Simulation summary

Q: What does DFT (r2SCAN) give for the chlorine interstitial in tantalum diboride (TaB2) in P6/mmm, #191 (most stable site, Cl next to 1 B, Cl taken from Cl2 gas) (remark: not checked against measurements; the real crystal is probably full of vacancies, unlike this ideal one; the small cell strains the interstitial, raising its energy)?
A: The solution energy without ZPE correction is 11.20 eV and the E_sol (with ZPE) is 11.27 eV.

Q: What does DD-r2SCAN give for Pt on Ga's site in zinc-blende GaP in F-43m (net spin 1 μB at charge -2 and 0 μB at charge -3)?
A: The mass-weighted displacement ΔQ between charge states -2 and -3 is 2.38 amu^½ Å and the maximum atomic displacement between charge states -2 and -3 is 0.10 Å.

Task: estimate the hybrid DFT (HSE06) result for a scandium–manganese defect pair (Sc_{Ga}–Mn_{Ga}) in gallium mononitride (GaN) (charge +1, spin 3/2, about Cs symmetry, nucleus: Sc with 4 N at 2.04 to 2.12 Å, part of the defect, 3.16 Å from the atom with the most spin) (remark: transition-metal guests' couplings missed their lab check).
Answer: ⁴⁵Sc hyperfine tensor eigenvalue closest to zero 1.05 MHz, principal ⁴⁵Sc hyperfine coupling constant (second largest in magnitude) 2.28 MHz, largest-magnitude principal ⁴⁵Sc HFCC 3.70 MHz and ⁴⁵Sc hyperfine A_iso (core-polarization term) -0.33 MHz

Task: estimate the r2SCAN on HSE06 geometries result for Be on Al's site next to Li on Al's site in wurtzite AlN in P63mc (charge -1, spin 1, about C1 symmetry, nucleus: N with 1 Be at 1.78 Å, 2 Al at 1.89 to 1.91 Å and 1 Li at 2.18 Å, with the most spin) (remark: in a test radical the isotropic part was over 25% off the all-electron value).
Answer: isotropic ¹⁴N hfcc 21.5 MHz and ¹⁴N anisotropic hyperfine constant b (A∥ = a + 2b) 17.4 MHz

Q: What does ωB97X-D3(BJ) give for the reactant complex of the gas-phase ligand exchange MoOF4 + Al(N(CH3)2)3 → MoO(N(CH3)2)F3 + Al(N(CH3)2)2F (singlet)?
A: The relative entropy at 298 K and 1 bar (vs. separated reactants) is -180.3 J/(mol K), the internuclear distance R(O–Al) of the additional bond between the two reactant fragments is 1.91 Å, the Mayer bond order (MBO) of the additional O–Al bond linking the reactants is 0.53 and the Hirshfeld partial charge summed over the first reactant's atoms is -0.06 e.

Q: What does PBEsol on HSE06 geometries give for an antimony–indium defect pair (Sb_{Sn}–In_{Sn}) in rutile tin(IV) oxide (charge +1, spin 1/2, about Cs symmetry, nucleus: Sn with 6 O at 2.07 to 2.08 Å, 3.7 Å from the atom with the most spin) (remark: the isotropic part lacks core polarization)?
A: The isotropic component of the tin-119 hyperfine tensor is 27.0 MHz and the anisotropic ¹¹⁹Sn hyperfine coupling constant b (A∥ = a + 2b) is -0.27 MHz.

Q: What does HSE06 on r2SCAN geometries give for an O atom (bonded to 3 In and 1 Zn at 1.99 to 2.37 Å) in amorphous 3:1:1 indium-gallium-zinc oxide (defect-free, quenched sample 5) (remark: such values missed their lab check; a learned potential made the glass)?
A: The C_Q(¹⁷O) is -2.83 MHz.

Q: What does DFT (r2SCAN) give for a free-standing 0.8 nm thick (10-10) film of Pd2Al3 in P-3m1 (7 atomic layers, both faces Al-terminated)?
A: The geometry-optimised interlayer separation (layers 1 and 2 from the top) is 1.192 Å, the geometry-optimised interlayer separation (layers 2 and 3 from the top) is 1.212 Å and the geometry-optimised interlayer separation (layers 3 and 4 from the top) is 1.199 Å.

Task: estimate the r2SCAN+rVV10 result for the etch step (*C)3Si• + CF4(g) → (*C)3SiF + CF3(g) (the dangling bond taking F from CF4) on 4H-SiC(0001) with a monolayer of H (one on each outermost Si atom) (0.98 nm² cell) (remark: on the hexagonally stacked one of this polytype's two terraces).
Answer: Si-F distance at the transition state (a bond that the reaction forms) 2.13 Å, scissile F–C bond length in the transition structure 1.65 Å and TS imag. freq. (lower limit) 687 cm^-1

Q: What does optB88-vdW on rev-vdW-DF2 geometries give for an ordered monolayer of the phosphonic acid C11H26NO3P (R-PO(OH)2 → RPO3H* + ½ H2, R = 11-aminoundecyl) on bare Ni(111) (remark: this kind of calculation missed its lab check)?
A: The energetically most favorable coverage on a per-molecule basis (out of 3.21, 3.85 and 4.81) is 4.81 molecules/nm².

Task: estimate the PBE0-D3(BJ)//ωB97X-D3(BJ) result for gaseous RuCl2F2.
Answer: energy of the triplet relative to the quintet 13.8 kJ/mol and energy of the singlet relative to the quintet 26.7 kJ/mol

Q: What does rev-vdW-DF2//r2SCAN+rVV10 give for W(NtBu)2(NMe2)2 adsorbed on Si0.5Ge0.5(100), with OH on each dimer's Si and H on its Ge, on alternate sides of the row (coverage 0.41 per nm², intact) (remark: not checked against measurements; one random arrangement of the alloy)?
A: The binding energy to the surface (negative if bound) is -0.85 eV.